Calculated properties

crystal & symmetry & system & functional & remark & result \\
\hline
Zr3SnO8 & P1 & temperature: 300 & Boltzmann equation in r²SCAN & - & direction-averaged lattice contribution to the thermal conductivity at room temperature from Boltzmann transport theory at the r2SCAN level 6.77 W/(m K); smallest principal value of the lattice thermal conductivity tensor at room temperature calculated with the r²SCAN functional 6.10 W/(m K); r2SCAN Boltzmann-transport lattice thermal conductivity anisotropy (highest/lowest direction) at room temperature 1.24; mean relative phonon linewidth at room temperature (BTE, r2SCAN) 1.80 %; wave-like tunneling fraction of the lattice thermal conductivity at room temperature from the Boltzmann transport equation with r2SCAN 6.00 % \\
ordered Mg$_{0.5}$Zn$_{0.5}$Te & #122 & temperature: 300 & Boltzmann equation in r²SCAN+rVV10 & - & direction-averaged lattice contribution to the thermal conductivity at room temperature from Boltzmann transport theory at the r2SCAN level 11.70 W/(m K); r2SCAN BTE phonon thermal conductivity κ$_{ph}$ in the direction of poorest heat conduction at room temperature 11.63 W/(m K); r2SCAN Boltzmann-transport lattice thermal conductivity anisotropy (highest/lowest direction) at room temperature 1.02; mean relative phonon linewidth at room temperature (BTE, r2SCAN) 1.01 %; wave-like tunneling fraction of the lattice thermal conductivity at room temperature from the Boltzmann transport equation with r2SCAN 1.08 % \\
Cu2CdSnTeS3 & Cm & temperature: 300 & Boltzmann equation in r²SCAN & - & direction-averaged lattice contribution to the thermal conductivity at room temperature from Boltzmann transport theory at the r2SCAN level 4.46 W/(m K); r2SCAN BTE phonon thermal conductivity κ$_{ph}$ in the direction of poorest heat conduction at room temperature 3.98 W/(m K); r2SCAN Boltzmann-transport lattice thermal conductivity anisotropy (highest/lowest direction) at room temperature 1.19; mean relative phonon linewidth at room temperature (r2SCAN) 2.8 %; wave-like tunneling fraction of the lattice thermal conductivity at room temperature from the Boltzmann transport equation with r2SCAN 2.16 % \\
AlHg$_2$CuTe$_4$ & #82 & temperature: 300 & Boltzmann equation in r²SCAN+rVV10 & - & direction-averaged lattice contribution to the thermal conductivity at room temperature from Boltzmann transport theory at the r2SCAN level 1.17 W/(m K); r2SCAN BTE phonon thermal conductivity κ$_{ph}$ in the direction of poorest heat conduction at room temperature 1.12 W/(m K); r2SCAN Boltzmann-transport lattice thermal conductivity anisotropy (highest/lowest direction) at room temperature 1.12; mean relative phonon linewidth at room temperature (BTE, r2SCAN) 4.29 %; wave-like tunneling fraction of the lattice thermal conductivity at room temperature from the Boltzmann transport equation with r2SCAN 5.91 % \\
ScAlCO & R-3m & temperature: 300 & Boltzmann equation in r²SCAN & - & direction-averaged lattice contribution to the thermal conductivity at room temperature from Boltzmann transport theory at the r2SCAN level 18.27 W/(m K); r2SCAN BTE phonon thermal conductivity κ$_{ph}$ in the direction of poorest heat conduction at room temperature 16.77 W/(m K); r2SCAN Boltzmann-transport lattice thermal conductivity anisotropy (highest/lowest direction) at room temperature 1.13; mean relative phonon linewidth at room temperature (BTE, r2SCAN) 1.71 %; wave-like tunneling fraction of the lattice thermal conductivity at room temperature from the Boltzmann transport equation with r2SCAN 1.68 % \\
RhSnS & P21/c & temperature: 300, grain: 50 & Boltzmann equation in r²SCAN+rVV10 & - & direction-averaged lattice contribution to the thermal conductivity at room temperature from Boltzmann transport theory at the r2SCAN level 15.64 W/(m K); r2SCAN BTE phonon thermal conductivity κ$_{ph}$ in the direction of poorest heat conduction at room temperature 14.90 W/(m K); r2SCAN Boltzmann-transport lattice thermal conductivity anisotropy (highest/lowest direction) at room temperature 1.12; mean relative phonon linewidth at room temperature (BTE, r2SCAN) 0.62 %; wave-like tunneling fraction of the lattice thermal conductivity at room temperature from the Boltzmann transport equation with r2SCAN 0.60 %; average lattice thermal conductivity at room temperature for a grain size of 50 nm (BTE, r2SCAN) 5.06 W/(m K) \\
AgMg2GaTe4 & I-42m & temperature: 300, grain: 2 & Boltzmann equation in r²SCAN+rVV10 & - & direction-averaged lattice contribution to the thermal conductivity at room temperature from Boltzmann transport theory at the r2SCAN level 2.55 W/(m K); r2SCAN BTE phonon thermal conductivity κ$_{ph}$ in the direction of poorest heat conduction at room temperature 2.46 W/(m K); r2SCAN Boltzmann-transport lattice thermal conductivity anisotropy (highest/lowest direction) at room temperature 1.06; mean relative phonon linewidth at room temperature (BTE, r2SCAN) 1.57 %; wave-like tunneling fraction of the lattice thermal conductivity at room temperature from the Boltzmann transport equation with r2SCAN 2.90 %; average lattice thermal conductivity at room temperature for a grain size of 2 nm (BTE, r2SCAN) 0.332 W/(m K) \\
MgCa$_3$Te$_4$ & #166 & temperature: 300 & Boltzmann equation in r²SCAN & - & direction-averaged lattice contribution to the thermal conductivity at room temperature from Boltzmann transport theory at the r2SCAN level 3.20 W/(m K); smallest principal value of the lattice thermal conductivity tensor at room temperature calculated with the r²SCAN functional 2.98 W/(m K); r2SCAN Boltzmann-transport lattice thermal conductivity anisotropy (highest/lowest direction) at room temperature 1.21; mean relative phonon linewidth at room temperature (BTE, r2SCAN) 3.44 %; wave-like tunneling fraction of the lattice thermal conductivity at room temperature from the Boltzmann transport equation with r2SCAN 7.08 % \\
ordered Mg$_{0.2}$Zn$_{0.8}$Te & #82 & temperature: 300 & Boltzmann equation in r²SCAN+rVV10 & - & direction-averaged lattice contribution to the thermal conductivity at room temperature from Boltzmann transport theory at the r2SCAN level 14.58 W/(m K); r2SCAN BTE phonon thermal conductivity κ$_{ph}$ in the direction of poorest heat conduction at room temperature 14.19 W/(m K); r2SCAN Boltzmann-transport lattice thermal conductivity anisotropy (highest/lowest direction) at room temperature 1.04; mean relative phonon linewidth at room temperature (BTE, r2SCAN) 1.05 %; wave-like tunneling fraction of the lattice thermal conductivity at room temperature from the Boltzmann transport equation with r2SCAN 0.83 % \\
VSnO$_4$ & #109 & temperature: 300 & Boltzmann equation in r²SCAN & without scattering by spins & direction-averaged lattice contribution to the thermal conductivity at room temperature from Boltzmann transport theory at the r2SCAN level 2.85 W/(m K); smallest principal value of the lattice thermal conductivity tensor at room temperature calculated with the r²SCAN functional 2.83 W/(m K); ratio of the largest to the smallest principal lattice thermal conductivity at room temperature calculated with r2SCAN 1.02 \\
TaMn$_2$Se$_6$ & #12 & temperature: 300 & Boltzmann equation in r²SCAN & without scattering by electrons or spins; metallic, and in good metals electrons carry most of the heat; the lattice part leaves out scattering by electrons, so may be too high & direction-averaged lattice contribution to the thermal conductivity at room temperature from Boltzmann transport theory at the r2SCAN level 1.83 W/(m K); r2SCAN BTE phonon thermal conductivity κ$_{ph}$ in the direction of poorest heat conduction at room temperature 0.98 W/(m K); r2SCAN Boltzmann-transport lattice thermal conductivity anisotropy (highest/lowest direction) at room temperature 3.21 \\
CdLu$_2$O$_4$ & #62 & temperature: 300 & Boltzmann equation in r²SCAN & - & direction-averaged lattice contribution to the thermal conductivity at room temperature from Boltzmann transport theory at the r2SCAN level 1.61 W/(m K); r2SCAN BTE phonon thermal conductivity κ$_{ph}$ in the direction of poorest heat conduction at room temperature 0.92 W/(m K); r2SCAN Boltzmann-transport lattice thermal conductivity anisotropy (highest/lowest direction) at room temperature 2.94; mean relative phonon linewidth at room temperature (r2SCAN) 6.5 %; proportion of the phonon thermal conductivity due to interband tunnelling at room temperature in r2SCAN 36.19 % \\
Ni2SbTe & P-6m2 & temperature: 300 & Boltzmann equation in r²SCAN & without scattering by electrons; metallic, and in good metals electrons carry most of the heat; the lattice part leaves out scattering by electrons, so may be too high & direction-averaged lattice contribution to the thermal conductivity at room temperature from Boltzmann transport theory at the r2SCAN level 3.55 W/(m K); r2SCAN BTE phonon thermal conductivity κ$_{ph}$ in the direction of poorest heat conduction at room temperature 3.40 W/(m K); r2SCAN Boltzmann-transport lattice thermal conductivity anisotropy (highest/lowest direction) at room temperature 1.07 \\
WSrN$_3$ & #14 & temperature: 300, grain: 20 & Boltzmann equation in r²SCAN+rVV10 & - & direction-averaged lattice contribution to the thermal conductivity at room temperature from Boltzmann transport theory at the r2SCAN level 2.20 W/(m K); r2SCAN BTE phonon thermal conductivity κ$_{ph}$ in the direction of poorest heat conduction at room temperature 1.53 W/(m K); r2SCAN Boltzmann-transport lattice thermal conductivity anisotropy (highest/lowest direction) at room temperature 2.09; mean relative phonon linewidth at room temperature (BTE, r2SCAN) 2.56 %; wave-like tunneling fraction of the lattice thermal conductivity at room temperature from the Boltzmann transport equation with r2SCAN 10.70 %; average κ$_{lat}$ (r2SCAN+vdW, 300 K, grain size 20 nm) 1.32 W/(m K) \\
ZnAlSbTe & Pmn21 & temperature: 300 & Boltzmann equation in r²SCAN+rVV10 & - & direction-averaged lattice contribution to the thermal conductivity at room temperature from Boltzmann transport theory at the r2SCAN level 15.40 W/(m K); r2SCAN BTE phonon thermal conductivity κ$_{ph}$ in the direction of poorest heat conduction at room temperature 14.79 W/(m K); r2SCAN Boltzmann-transport lattice thermal conductivity anisotropy (highest/lowest direction) at room temperature 1.10; mean relative phonon linewidth at room temperature (BTE, r2SCAN) 0.71 %; wave-like tunneling fraction of the lattice thermal conductivity at room temperature from the Boltzmann transport equation with r2SCAN 0.29 % \\
wurtzite-stannite copper cadmium germanium sulfide & - & - & Boltzmann equation in r²SCAN & - & direction-averaged lattice contribution to the thermal conductivity at room temperature from Boltzmann transport theory at the r2SCAN level 4.46 W/(m K); r2SCAN BTE phonon thermal conductivity κ$_{ph}$ in the direction of poorest heat conduction at room temperature 3.78 W/(m K); r2SCAN Boltzmann-transport lattice thermal conductivity anisotropy (highest/lowest direction) at room temperature 1.29; mean relative phonon linewidth at room temperature (BTE, r2SCAN) 2.71 %; wave-like tunneling fraction of the lattice thermal conductivity at room temperature from the Boltzmann transport equation with r2SCAN 2.77 % \\